LuGaO3 (Imma) | PBEsol (remark: without LO-TO splitting) | top zone-centre optical mode: 698 cm-1
CaMgAl4 (F-43m) | PBEsol (remark: without LO-TO splitting) | top zone-centre optical mode: 387 cm-1
Mg2PbZn2Te5 (R3m) | PET-MAD-S 1.6 (machine-learned potential) (remark: without LO-TO splitting) | top zone-centre optical mode: 281 cm-1
Pb2Cd3SnS6 (P3m1) | PET-OMAD-S (machine-learned potential) (remark: without LO-TO splitting) | top zone-centre optical mode: 244 cm-1
CaTa7O9 (P4/mmm) | MACE-MPA-0 (machine-learned potential) (remark: without LO-TO splitting) | top zone-centre optical mode: 591 cm-1
Ta4Pt5 (I4/mmm) | PET-OMat-S (machine-learned potential) (remark: without LO-TO splitting) | top zone-centre optical mode: 190 cm-1
Al6AsSb5 (Pmm2) | PBEsol (remark: without LO-TO splitting) | top zone-centre optical mode: 343 cm-1
CFN (Pmmn) | rVV10 (remark: without LO-TO splitting) | top zone-centre optical mode: 2283 cm-1
Li5BiO5 (C2/m) | MACE-MPA-0 (machine-learned potential) (remark: without LO-TO splitting) | top zone-centre optical mode: 602 cm-1
GaAl3PSb3 (R3m) | PET-OMAD-S (machine-learned potential) (remark: without LO-TO splitting) | top zone-centre optical mode: 411 cm-1
Ti6In2N (P-3m1) | PET-OMat-S (machine-learned potential) (remark: without LO-TO splitting) | top zone-centre optical mode: 547 cm-1
HfFe4Cu (F-43m) | PET-OMat-S (machine-learned potential) (remark: without LO-TO splitting) | top zone-centre optical mode: 359 cm-1
Y2Co5P2 (P4/mmm) | PET-OMat-S (machine-learned potential) (remark: without LO-TO splitting) | top zone-centre optical mode: 438 cm-1
C10H14FeN4O12 (P-1) | r²SCAN+rVV10 (remark: without LO-TO splitting) | top zone-centre optical mode: 3671 cm-1
Sc2Al2GaN5 (R-3m) | PET-OMat-S (machine-learned potential) (remark: without LO-TO splitting) | top zone-centre optical mode: 738 cm-1
V2WSi6 (C222) | MACE-MPA-0 (machine-learned potential) (remark: without LO-TO splitting) | top zone-centre optical mode: 423 cm-1